Compound; System; Functional; Wiberg bond index between Ni and the carboxyl O of the ligand; Wiberg index of the nickel–amine nitrogen bond; Wiberg bond index between nickel and the aqua ligand
[Ni(C5H7NO4)(H2O)3] (solvent: water); "octahedral, triplet, ligand bound by 1 amine N and 2 carboxyl O; ligand, in any protonation state: L-glutamate"; ωB97M-V/SMD//B3LYP-D4 with no outer waters; 0.20; 0.23; 0.14